DFT results

When the (001) surface of WPt (Pmma) (19.9 Å film) is calculated with DFT-PBE, the average nearest-neighbor distance is 2.743 angstrom, the height difference between the highest and lowest nuclei in the film is 18.00 angstrom and the shortest nearest-neighbor distance is 2.709 angstrom.
We ran DFT-PBEsol on a (110) thin film of TaC (t ≈ 9 Å, outermost Ta atoms replaced with Zr) and found that its DOS within ~0.2 eV of E<sub>F</sub> is 0.350 states/eV per atom.
We ran HSE06@PBE on Ga3P2As (Imm2) and found that its computed min. direct gap is 1.900 eV.
When the (010) surface of orthorhombic HfTiN (Cmmm) (t<sub>film</sub> = 14.9 Å) is calculated with r²SCAN+rVV10 (remark: doubtful: it includes the strain energy of another functional's geometry), the specific surface energy is 3.10 J/m².
When neutral interstitial H (H<sub>i</sub>) in trigonal MgZn<sub>5</sub>Se<sub>3</sub>Te<sub>3</sub> (P3m1) (36-atom cell, μ<sub>i</sub> = μ<sub>i</sub>(pure element)) is calculated with DFT-PBE (remark: doubtful: it includes the strain energy of another functional's geometry), the E<sub>form</sub> is 1.05 eV.
We ran DFT-PBE on Al2GaB3P6 (Cm) and found that its average electronic part of the relative permittivity is 9.950 and its static refractive index n(0) averaged over directions is 3.154.
We ran DFT-PBE on rhombohedral Mg<sub>3</sub>Zn<sub>2</sub>O<sub>5</sub> (R-3m) and found that its lattice parameter along the a axis is 3.034 angstrom and its unit cell dimension c is 37.00 angstrom.
When the (11-20) surface of trigonal CdHg<sub>2</sub>S<sub>3</sub> (P3m1) (t<sub>film</sub> = 4.2 Å) is calculated with DFT-PBE, the average nearest-neighbor distance is 2.490 angstrom, the height difference between the highest and lowest nuclei in the film is 2.482 angstrom and the shortest nearest-neighbor distance is 2.486 angstrom.